When V_O^0 (site 1 of 9) in triclinic MgC5P2H16O9Cl2 in P-1 (70-atom cell, from the pure elements) is calculated with r2SCAN+D3(BJ), the E_f is 3.53 eV. We ran DFT (r2SCAN) on a (001) slab of baddeleyite (zirconium dioxide) (10.4 Å film) and found that its CBM depth below vacuum is 3.33 eV. When ZrO2 (phase not stated) is measured, the electron affinity is 2.5 eV. When the (100) surface of Sc5GaTe4 in I4/m (9.1 Å film) is calculated with hybrid DFT (HSE06) (remark: doubtful: it includes the strain energy of another functional's geometry), the surface energy is 0.87 J/m2. When a (110) slab of cubic HfIrSn intermetallic in F-43m (6.7 Å film) is calculated with DFT (r2SCAN), the electronic density of states near the Fermi level (within about 0.2 eV) is 0.986 states/eV per atom. We ran r2SCAN+rVV10 on V_Si^0 in tetragonal Sc2AlSi2 (scandium aluminum silicide) in P4/mbm (30-atom cell, from the pure elements) and found that its E_f is 2.08 eV. We ran DFT (PBEsol) on a (110) film of WCr3 (about 8 Å thick, with Mo for the outermost Cr) and found that its electronic density of states near the Fermi level (within about 0.2 eV) is 0.971 states/eV per atom. We ran DFT (PBEsol) on In_Mg^0 (next to 2 In and 10 Mg) in monoclinic Mg7In intermetallic in C2/m (32-atom cell) and found that its electronic density of states near the Fermi level (within about 0.4 eV) is 0.413 states/eV per atom. We ran hybrid DFT (HSE06) on a (110) film of Ba2AuP (about 8 Å thick (on the ordered crystal's own axes), with As for the outermost P) and found that its theoretical E_g is 0.60 eV. We ran AK13 on Ru substituting for Nb in fergusonite YNbO4 in C2/c (1 in 4) and found that its total magnetization of the cell is 1 μB and its largest local spin magnetic moment μ_spin is 0.665 μB. We ran MS0 on cubic ordered MgHf0.25Zr0.75RhGa in P-43m and found that its electronic density of states near the Fermi level (within about 0.4 eV) is 0.425 states/eV per atom and its energy of mixing ΔE_mix (reference states: MgHfRhGa and MgZrRhGa, both in space group F-43m) is -1.340 meV/atom. We ran DFT (PBEsol) on tetragonal tin monoselenide (SnSe) in I4/mmm and found that its formation energy per atom is -0.40 eV per atom. In experiments on SnSe (Pnma), the formation enthalpy is -21.7 kcal/mol, or -0.471 eV/atom (298 K, hot-zone calorimetry). We ran PBEsol+U on a sheet of PtS2 and found that its ionization potential is 6.35 eV. We ran hybrid DFT (HSE06) on a (100) slab of tetragonal Al2BP2As in I-4m2 (9.1 Å film) and found that its ionization potential is 5.38 eV. When orthorhombic ordered Cd0.5Hg0.5S in Cmmm is calculated with TM, the energy of mixing ΔE_mix (reference states: HgS and CdS, both in space group P42/mnm) is 4.938 meV/atom. When VAu6Cu in Pmmm is calculated with DFT (r2SCAN), the electronic density of states near the Fermi level (within about 0.4 eV) is 0.607 states/eV per atom and the largest local spin magnetic moment μ_spin is 2.793 μB. We ran DFT (r2SCAN) on Ru_Ir in monoclinic CaIrO4 (calcium iridium oxide) in P21/c (1 in 4) and found that its electronic density of states near the Fermi level (within about 0.4 eV) is 0.458 states/eV per atom, its spin polarization P close to the Fermi level is 45.40 %, its total magnetization of the cell is 4.995 μB and its largest local spin magnetic moment μ_spin is 1.011 μB.